isolated slab with 6 metal-atom layers built from bulk ferroelectric Pca21 ZrO2 in the (010) orientation, polar axis along c, 2×1 supercell, clean surfaces, 2 Al substituting for Zr in the outermost cation layer, 1 O vacancy, both per 54 Å² supercell | r2SCAN on r2SCAN+rVV10 geometries (remark: not checked against measurements) | energy of solution with corundum consumed and monoclinic ZrO2 released 0.187 eV per Al | change in the vacuum level difference across the slab relative to the undoped slab (surface closer to the dopants minus surface farther away) -0.56 eV